Calculated properties

alpha-gallium mononitride, N_{i}-Sc_{Ga} complex, global-minimum configuration found for each charge state / HSE06 (remark: it may have changed its form; not checked against measurements) / transition level above the valence band top at -2% biaxial strain in the (001) plane (0/-1) 2.194 eV